DFT (r2SCAN) predicts that CsTa8B2Te8 in P422, no. 89 has a formation energy from the elements of -0.61 eV atom⁻¹.